DFT results

According to r2SCAN meta-GGA, tetragonal NiPtIr$_{2}$ in I$\bar{4}$m2 (+1.5% equibiaxial strain in (001), other strain components zero) has a density of states within about 0.2 eV of the Fermi energy of 1.188 states/eV per atom, a mean Fermi speed of 3.359 10⁵ m/s, a ΔE vs. the undeformed cell of 13.13 meV/atom and an average in-plane stress (σ$_{xx}$ + σ$_{yy}$)/2 (tensile > 0) of 9.742 GPa.
At the HSE06 hybrid DFT level, hexagonal PdTiP in P$\bar{6}$2m (using the ScPdP cell parameters) shows a density of states within about 0.2 eV of the Fermi energy of 0.541 states/eV per atom.
According to DFT (PBEsol), tetragonal Ru$_{3}$NbTaTi in P4mm has a density of states within about 0.2 eV of the Fermi energy of 0.793 states/eV per atom, a G$_{H}$ of 92.33 GPa, a polycrystalline Young's modulus (Hill) of 246.0 GPa, a second-order elastic constant C$_{11}$ of 408.1 GPa, a second-order elastic constant C$_{12}$ of 146.2 GPa and a second-order elastic constant C$_{13}$ of 187.7 GPa.
At the PBEsol+SOC level, tetragonal Al$_{2}$Os$_{2}$LaB in P4/mmm shows a density of states within about 0.2 eV of the Fermi energy of 0.361 states/eV per atom.
At the r2SCAN+D3(BJ)-ATM level, trigonal W$_{3}$NbCN$_{3}$ in P3m1 shows a density of states within about 0.2 eV of the Fermi energy of 0.369 states/eV per atom.
At the WC level, TiNbAl4 in F-43m shows a density of states within about 0.2 eV of the Fermi energy of 0.481 states/eV per atom.
According to HSE06 hybrid DFT, monoclinic AgCsAsCl$_{6}$ in C2 (uniaxial [001] strain of +1%, laterally clamped) (remark: doubtful: the average over energy may be far from the value at the Fermi level itself, and can even change the other way) has a density of states within about 0.2 eV of the Fermi energy of 0.486 states/eV per atom.
At the DFT-LDA level, Cd4SSeTe2 in R-3m (at 1.5 GPa) shows a density of states within about 0.2 eV of the Fermi energy of 0.281 states/eV per atom.
At the r2SCAN meta-GGA level, trigonal In$_{2}$AgNiPd in P3m1 shows a density of states within about 0.2 eV of the Fermi energy of 0.518 states/eV per atom, a direction-averaged Drude plasma frequency of 6.397 eV, a basal-plane Drude plasma energy ħω_p of 6.609 eV, a c-axis unscreened plasma energy of 5.952 eV, an orientationally averaged ρλ figure of merit of 9.206 10⁻¹⁶ Ω m² and an in-plane ρλ product of 9.115 10⁻¹⁶ Ω m².
At the SOGGA level, rhombohedral AgBaBr$_{6}$ in R$\bar{3}$m shows a density of states within about 0.2 eV of the Fermi energy of 0.341 states/eV per atom.
At the DFT (PBEsol) level, tetragonal Mo$_{5}$Nb$_{2}$Ta in I4/mmm (using the TaW$_{2}$Mo$_{5}$ cell parameters) shows a density of states within about 0.2 eV of the Fermi energy of 0.502 states/eV per atom.
At the mBEEF level, hexagonal VTiGe in P$\bar{6}$2m shows a density of states within about 0.2 eV of the Fermi energy of 0.653 states/eV per atom, a spin polarisation in the vicinity of the Fermi level of -3.62 %, a maximum local spin moment of 1.756 Bohr magnetons and a ΔE relative to P4/nmm of 61.80 meV/atom.
At the r2SCAN meta-GGA level, tetragonal CuPt$_{5}$ in P4/mmm (using the Au$_{5}$Cu cell parameters) shows a density of states within about 0.2 eV of the Fermi energy of 1.578 states/eV per atom, a direction-averaged Drude plasma frequency of 5.477 eV, a basal-plane Drude plasma energy ħω_p of 5.813 eV, a c-axis unscreened plasma energy of 4.732 eV, an orientationally averaged ρλ figure of merit of 7.398 10⁻¹⁶ Ω m² and an in-plane ρλ product of 6.122 10⁻¹⁶ Ω m².
According to GAM, trigonal YLa$_{2}$O$_{3}$ in P$\bar{3}$m1 (-1.2% (0001) biaxial strain) has a density of states within about 0.2 eV of the Fermi energy of 0.607 states/eV per atom, a ΔE vs. the undeformed cell of 3.443 meV/atom and an average in-plane stress (σ$_{xx}$ + σ$_{yy}$)/2 (tensile > 0) of -2.124 GPa.
At the r2SCAN meta-GGA level, tetragonal CuNb$_{5}$ in P4/mmm shows a density of states within about 0.2 eV of the Fermi energy of 0.956 states/eV per atom.
At the DFT-LDA level, hexagonal Ti$_{3}$Zr$_{3}$Ge$_{2}$As in P$\bar{6}$2m shows a density of states within about 0.2 eV of the Fermi energy of 0.390 states/eV per atom.
According to SOGGA11, orthorhombic V$_{2}$B$_{3}$ in Cmcm has a density of states within about 0.2 eV of the Fermi energy of 0.460 states/eV per atom.
According to TASK, orthorhombic IrTa in Cmmm (using the VIr cell parameters) has a density of states within about 0.2 eV of the Fermi energy of 0.567 states/eV per atom and a mean Fermi speed of 4.491 10⁵ m/s.
According to AM05, tetragonal MnNb$_{4}$ in I4/m (+1% (001) biaxial strain) has a density of states within about 0.2 eV of the Fermi energy of 0.933 states/eV per atom.
At the optPBE-vdW level, MgLaSn2 in P4/mmm shows a density of states within about 0.2 eV of the Fermi energy of 0.585 states/eV per atom, a G$_{H}$ of 27.41 GPa, a polycrystalline Young's modulus (Hill) of 69.51 GPa, a second-order elastic constant C$_{11}$ of 75.23 GPa, a second-order elastic constant C$_{12}$ of 31.88 GPa and a second-order elastic constant C$_{13}$ of 35.94 GPa.
According to HSE12, tetragonal Zn$_{2}$PtTa in P4mm has a density of states within about 0.2 eV of the Fermi energy of 0.205 states/eV per atom and a mean Fermi speed of 8.073 10⁵ m/s.
At the r2SCAN+rVV10 level, cubic Re$_{4}$TiSc in F$\bar{4}$3m (using the ScTiMn$_{4}$ cell parameters) shows a density of states within about 0.2 eV of the Fermi energy of 0.750 states/eV per atom.
At the DFT-LDA level, tetragonal ZnFe$_{2}$MnN in P4/mmm (+2% equibiaxial strain in (110), other strain components zero) shows a density of states within about 0.2 eV of the Fermi energy of 1.142 states/eV per atom, a spin polarisation in the vicinity of the Fermi level of -20.84 % and a maximum local spin moment of 2.541 Bohr magnetons.
According to WC, orthorhombic Ni$_{2}$Ti in Cmcm (-1% axial strain in the [010] direction) (remark: doubtful: the average over energy may be far from the value at the Fermi level itself, and can even change the other way) has a density of states within about 0.2 eV of the Fermi energy of 0.905 states/eV per atom.